Simulation summary

[MACE-MPA-0 (machine-learned potential)] orthorhombic HfGe3O8 (Amm2, orthorhombic): formation energy = -2.08 eV/atom